Computed values

Task: estimate the r2SCAN result for Cu2Mg5As4(1 1 0) in P-4m2.
Answer: surface energy 0.6 J/m2

Task: estimate the r2SCAN result for Sc2LiS3(10-13) in P-3m1.
Answer: surface energy 0.6 J/m2

Q: What does r2SCAN give for PdCsF4(1 0 0) in C2/c (remark: may be polar)?
A: The surface energy is 0.9 J/m2.

Q: What does r2SCAN give for CuNiFe2Er2Tb2C4(2 0 1) in P-4m2?
A: The surface energy is 1.8 J/m2.

Task: estimate the r²SCAN+rVV10 result for GaCu3Te4(2 1 3) in I-42m.
Answer: surface energy 0.6 J/m2

Task: estimate the r²SCAN+rVV10 result for In2TeS2(1 1 2) in I41md.
Answer: surface energy 0.6 J/m2

Q: What does r2SCAN give for Zn3Mg5CaP6(2-1-11) in P31m?
A: The surface energy is 0.6 J/m2.

Task: estimate the r²SCAN+rVV10 result for ordered Hg0.5Zn0.5S(1 0 0) in I-42d.
Answer: surface energy 0.6 J/m2

Task: estimate the r²SCAN+rVV10 result for SnHgCa(2 1 0) in Pnma.
Answer: surface energy 0.8 J/m2

Task: estimate the r²SCAN+rVV10 result for the (010) surface of BiPa2S6 in P-1.
Answer: surface energy 0.6 J/m2

Task: estimate the r²SCAN+rVV10 result for RhPS(0 1 0) in Pca21.
Answer: surface energy 1.2 J/m2

Q: What does r2SCAN give for the (101) surface of KLiLa5MoTc4O18 in Pc?
A: The surface energy is 1.3 J/m2.

Task: estimate the r2SCAN result for GaCo3Zr3Si2(1 0 1) in Pnma.
Answer: surface energy 1.8 J/m2

Task: estimate the r2SCAN result for CrMn2S3(1 0 0) in Ibam.
Answer: surface energy 0.4 J/m2

Task: estimate the r2SCAN result for the (20-1) surface of Mn4Ge in C2/m.
Answer: surface energy 1.1 J/m2

Task: estimate the r²SCAN+rVV10 result for the (1 1 -1) face of phoenicochroite (CrPb2O5) (NSP calculation).
Answer: surface energy 0.5 J/m2

Q: What does r²SCAN+rVV10 give for the (011) surface of LiInI4 in P21/c?
A: The surface energy is 0.1 J/m2.

Task: estimate the r2SCAN result for the (0001) surface of LiSr2HgSnBi in P3m1.
Answer: surface energy 0.7 J/m2

Q: What does r2SCAN give for CoW2TiB3(0 0 1) in Cmcm (NSP calculation)?
A: The surface energy is 3.5 J/m2.

Q: What does r2SCAN give for the (103) surface of BaSb2Te4 in I-42d (remark: perhaps lowered by a distortion)?
A: The surface energy is 0.2 J/m2.

Task: estimate the r2SCAN result for CuNiFe2Y2Er2C4(2 0 1) in P-4m2.
Answer: surface energy 1.8 J/m2

Q: What does r2SCAN give for Fe5B12N12S5(0 0 1) in C2/m?
A: The surface energy is 0.1 J/m2.

Task: estimate the PBEsol result for ThMnN3(2 1 1) in Pm-3m (remark: perhaps lowered by a distortion).
Answer: surface energy 1.5 J/m2

Task: estimate the r²SCAN+rVV10 result for the (011) surface of NaCdBi in Pnma.
Answer: surface energy 0.5 J/m2

Task: estimate the r²SCAN+rVV10 result for Sn3PbSe4(2 1 0) in Pm-3m.
Answer: surface energy 0.4 J/m2

Q: What does r2SCAN give for Na2Se2O7(0 0 1) in Pnma?
A: The surface energy is 0.2 J/m2.

Task: estimate the r2SCAN result for Ga2ZnS4(1 1 0) in P-42m.
Answer: surface energy 0.7 J/m2

Q: What does r²SCAN+rVV10 give for Sn3InSb(1 0 5) in Imma?
A: The surface energy is 0.6 J/m2.

Q: What does r2SCAN give for the (111) surface of TiWMn2 in Fm-3m (no spin)?
A: The surface energy is 3.6 J/m2.

Q: What does r2SCAN give for Co9Ta2Ti(0001) in P-3m1?
A: The surface energy is 2.5 J/m2.

Q: What does r2SCAN give for Ba2AsN3(0 1 1) in Cmcm (remark: may be polar)?
A: The surface energy is 0.7 J/m2.

Task: estimate the r²SCAN+U+rVV10 result for Ga2MnCl8(0 1 1) in Pc.
Answer: surface energy 0.2 J/m2